{"compound": "hexagonal diamond Si", "space_group": "P63/mmc", "system": "(11-20) surface, 15.3 Å film, hydrogen-capped", "method": "GGA-PBEsol", "computed minimum direct band gap [eV]": 1.083, "expt.": "bulk Si (Fd-3m): smallest direct gap 3.4 eV (300 K)"}
{"compound": "ordered YScAl0.5In0.5N3", "space_group": "P2/m, monoclinic", "method": "GGA-PBEsol", "volume per atom [Å^3/atom]": 12.1}
{"compound": "VWS2Se2", "space_group": "P-6m2, hexagonal", "system": "antimony-on-selenium substitution, 1 in every 8 substituted", "method": "PET-OMat-S (machine-learned potential)", "remark": "doubtful: it includes the strain energy of another functional's geometry", "substitution energy [eV]": 1.65}
{"compound": "ordered Sn0.8Ge0.2Se0.2Te0.8", "space_group": "R3m, rhombohedral", "system": "antimony-on-tellurium substitution (site 3 of 4), x_Sb = 25%", "method": "r2SCAN meta-GGA", "computed energy separation between the highest filled and lowest empty states [eV]": 0.000}
{"compound": "FeB-type lanthanum monosilicide", "system": "(010) surface, 5.9 Å thick", "method": "r2SCAN meta-GGA", "remark": "doubtful: it includes the strain energy of another functional's geometry", "γ_surf [J/m²]": 0.89}
{"compound": "Ge2SiN4", "space_group": "Pm, monoclinic", "method": "MS2", "remark": "doubtful: it includes the strain energy of another functional's geometry", "ΔE_f [eV/atom]": -0.41}
{"compound": "HfZr2Se6", "space_group": "C2/m", "system": "sheet, 2 layers", "method": "PBE+D3(BJ)", "computed minimum direct band gap [eV]": 0.449}
{"compound": "Al5Ti3", "space_group": "Pmmm, orthorhombic", "method": "GGA-PBEsol", "DOS within ~0.4 eV of E_F [states/eV per atom]": 0.596}
{"compound": "Bi2Sb2As2Se2Te7", "system": "iodine-on-selenium substitution (6-fold site) in a sheet, 1 in every 4 substituted", "method": "r2SCAN meta-GGA", "workfunction [eV]": 4.26}
{"compound": "B1 yttrium phosphide", "system": "lanthanum-on-yttrium substitution, 1 in every 16 substituted", "method": "GGA-PBEsol", "DOS within ~0.4 eV of E_F [states/eV per atom]": 0.120}
{"compound": "zinc-blende copper(I) chloride", "space_group": "F-43m, cubic", "system": "(110) surface, 9.6 Å thick", "method": "GGA-PBE", "remark": "doubtful: the cells may differ in a second way, such as a distortion that only some of them made, so their differences needn't come from the stated change", "IP [eV]": 5.22}
{"compound": "ordered In0.8Al0.2P0.6As0.4", "space_group": "Cm, monoclinic", "method": "GGA-PBEsol", "min. internuclear distance [Å]": 2.371}